DFT results

According to r2SCAN with spin-orbit coupling, Ag2GaSe2I [Cc, No. 9] has a CBM Rashba splitting parameter calculated with r²SCAN of 0.15 eV Å, a single-axis share of the spin texture at the conduction band minimum in r²SCAN of 51 %, an overall uniaxial spin fraction at the conduction band minimum in r²SCAN of 51 % and a valley splitting energy at the top of the valence band with the r2SCAN meta-GGA of 0.000 meV.